Formula  Symmetry  Case  Theory  Computed band gap [eV]
ordered LaAgSi0.5Sn0.5  P3m1  (11-20) facet, slab thickness = 9.3 Å  SG4  0.00